free-standing (001) slab of polar orthorhombic (Pca21) ZrO2 with 6 cation layers, polar axis: c, cell: 1x2 (53 Å²), adsorbates per cell: 2 each of OH⁻ (positive face) and H⁺ (negative face), dopants per cell: 2 Sc on Zr sites (middle layers), O vacancies per cell: 1; r2SCAN+rVV10 (remark: not checked against measurements; the doped film is only metastable; includes a lasting rearrangement of the host); mean Δ bond vector, doped vs undoped, cation layer 1 from the positive end of the polarization 0.02 angstrom; mean Δ bond vector, doped vs undoped, cation layer 2 from the positive end of the polarization 0.04 angstrom; mean Δ bond vector, doped vs undoped, cation layer 3 from the positive end of the polarization 0.16 angstrom; mean Δ bond vector, doped vs undoped, cation layer 4 from the positive end of the polarization 0.32 angstrom; mean Δ bond vector, doped vs undoped, cation layer 5 from the positive end of the polarization 0.53 angstrom; mean Δ bond vector, doped vs undoped, cation layer 6 from the positive end of the polarization 0.49 angstrom
cubic yttrium(III) oxide (Ia-3), Ge substitutional on Y, Y site in a shell of 6 O, mean radius 2.28 Å, charge states 0 and -1 with net moments of 1 μB and 0 μB respectively; r2SCAN (remark: one charge is never the lowest (negative U); one vibration describes it poorly; the host also self-traps holes; such barriers missed their lab check, and real ones can be far lower); classical thermal barrier for hole capture from the 1D configuration-coordinate model, starting charge state -1 0.75 eV; non-radiative hole-capture barrier by Marcus theory, starting from charge state -1 0.19 eV
baddeleyite-type hafnium dioxide, Ta substitutional on Hf adjacent to a Sn substitutional on Hf, charge +1, atom: Sn with 7 O at 2.02 to 2.51 Å, part of the defect; PBEsol ΔSCF on r2SCAN geometries (remark: such values missed their lab check, which had only other elements); Sn 3d XPS chemical shift vs. Sn on the Hf site (q = 0) 0.19 eV
amorphous Ga-Zn oxide (Ga:Zn = 1:1), O atom (bonded to 1 Ga and 3 Zn; 3.14 Å from the defect) at interstitial H (charge -1; as a hydroxyl; nearest metals Ga at 2.4 Å, Zn at 2.5 Å, Zn at 2.5 Å, Ga at 2.8 Å and Ga at 3.0 Å); r2SCAN (remark: such values missed their lab check; a learned potential made the glass; metals trap two of the electrons); ¹⁷O quadrupole coupling constant (C_Q) 4.10 MHz; ηQ 0.26
S3 Se1 Zn4 (P-43m), Gd substitutional on Zn, alloy with ordered site occupancies; DD-RSH-CAM (remark: the carriers may be the host's own; a further charge may be stable; this method missed its lab check); highest stable defect charge state 1 e
gaseous MoCl5(thf)⁻, triplet, anion of: pentachloro(tetrahydrofuran)molybdenum; PBE0-D3(BJ)//ωB97X-D3(BJ) (remark: the singlet is spin-contaminated, so the true gap is probably about twice this); singlet–triplet splitting ΔEST (singlet minus triplet, no ZPE) 0.36 eV
Zr(NMe2)4 adsorbed on Si0.5Ge0.5(100)-(2×1), with one Cl on each dimer atom, coverage 0.82 per nm², intact; RPBE-D3//r2SCAN+rVV10 (remark: not checked against measurements; the gap nearly closes, so it's sensitive to the cell and method; one random arrangement of the alloy; at best metastable, as a reacted form is lower in r2SCAN+rVV10); E_slab+ads − E_slab − E_ads,free -0.58 eV
rock-salt-structured MgO with Mg-site Cd substitution (8 in 16 f.u.), one SQS realization, zero-stress geometry, s.g. P1, a ≤ b ≤ c in pseudocubic notation; LDA (remark: not checked against measurements; includes local shifts around the defects); average a-axis polar displacement of magnesium atoms 0.002 angstrom; average b-axis polar displacement of magnesium atoms 0.002 angstrom; mean Mg polar displacement along the c axis 0.003 angstrom; ionic contribution to the polarization based on formal charges 0.1 μC/cm2
CNH* on Al/Ru-terminated RuAl(110); rev-vdW-DF2; shortest C-Ru distance (adsorbate C, surface Ru) 1.90 angstrom; shortest N-Ru distance (adsorbate N, surface Ru) 2.18 angstrom; C-N bond length of the adsorbed species 1.26 angstrom; N-H bond length of the adsorbed species 1.02 angstrom
In-Ga-O in the amorphous phase (In:Ga at. ratio 1:2), Ga atom (bonded to 4 O at 1.82 to 1.92 Å) (the lower in coupling of 2 such), quenched sample no. 6, free of defects; LAK on r2SCAN geometries (remark: such values missed their lab check; a learned potential made the glass); ⁷¹Ga quadrupole coupling C_Q (eQV_zz/h) 10.2 MHz
fcc Au symmetric tilt Σ5 (210)/[001] GB with N solute, areal solute density 1/0.76 nm⁻²; r2SCAN (remark: not checked against measurements); EFS^seg (interstitial site in bulk Au, solute unmoved by the cleavage, negative = binding) -1.18 eV
w-aluminium nitride, C substitutional on Al, net magnetization 1 μB (q = -2), 0 μB (q = -3), metastable geometry for q = -3; r2SCAN (remark: it has rearranged away from the named sites; one charge is never the lowest (negative U)); mass-weighted atomic displacement between the relaxed -2 and -3 charge states 6.52 amu^½ Å; largest shift in atomic position between the relaxed -2 and -3 charge states 1.36 angstrom